tetragonal AgCu4 (I4/mmm) by EAM (force field) → atomic volume 12.9 Å^3/atom